DFT results

- LiPt3CdZn3 (space group P-4m2, #115), neutral vacancy on the zinc sublattice (next to 2 Cd, 2 Li, 6 Pt and 2 Zn), 32-atom simulation cell: WC density of states within about 0.4 eV of the Fermi level 0.332 states/eV per atom
- YCo2Ge2 (space group I4/mmm), Si substituting for Ge, 1 in 10: r2SCAN density of states within about 0.4 eV of the Fermi level 0.564 states/eV per atom
- GaAlNAs (space group P3m1, #156): PBE density of states within about 0.4 eV of the Fermi level 0.133 states/eV per atom
- WVS4 (space group P-6m2, #187), neutral vacancy on the sulfur sublattice (next to 3 W), 24-atom simulation cell: LDA density of states within about 0.4 eV of the Fermi level 0.426 states/eV per atom, spin polarisation near the Fermi level -9.43 %, net spin moment of the cell 1.786 μB, largest spin moment on one atom 0.410 μB
- Hf (hafnium) (space group Cmcm, #63), zirconium on a lattice site, doped with 12.5% zirconium and biaxially strained by +0.75% in the (10-10) plane: PBEsol density of states within about 0.4 eV of the Fermi level 0.918 states/eV per atom
- MoRh (space group R-3m), under -1% of biaxial strain in the (0001) plane ({111} on the underlying cubic axes): r2SCAN+rVV10 density of states within about 0.4 eV of the Fermi level 0.898 states/eV per atom
- L12 Pd3Fe (space group Pm-3m, #221): AM05 density of states within about 0.4 eV of the Fermi level 0.991 states/eV per atom, spin polarisation near the Fermi level -45.44 %, largest spin moment on one atom 3.210 μB [lab value: ordered moment 2.7 μB (Cu3Au type, for Fe)]
- CaF2-type cobalt disilicide, neutral cobalt on the silicon site, 24-atom simulation cell: PBEsol density of states within about 0.4 eV of the Fermi level 0.410 states/eV per atom, spin polarisation near the Fermi level -0.48 %, net spin moment of the cell 0.847 μB
- PtAgCu2 (space group Pmm2, #25), substitutional manganese impurity at the copper site (next to 2 Ag, 6 Cu and 4 Pt), x_Mn = 25%: LDA density of states within about 0.4 eV of the Fermi level 0.417 states/eV per atom, spin polarisation near the Fermi level -3.87 %, net spin moment of the cell 4.126 μB, largest spin moment on one atom 3.539 μB
- VTiCN (space group R3m), neutral H interstitial, 28-atom cell: PBEsol density of states within about 0.4 eV of the Fermi level 0.419 states/eV per atom
- cubic lanthanum ferrite (space group Pm-3m, #221): PBE density of states within about 0.4 eV of the Fermi level 0.498 states/eV per atom, spin polarisation near the Fermi level -59.07 %, largest spin moment on one atom 2.701 μB [lab value: LaFeO3 (Pnma): ordered moment 4.6 μB (for Fe)]
- ordered Hf0.5Ti0.5Si2 (space group P2/c, #13), neutral vacancy on the titanium sublattice, 24-atom simulation cell: r2SCAN+rVV10 density of states within about 0.4 eV of the Fermi level 0.397 states/eV per atom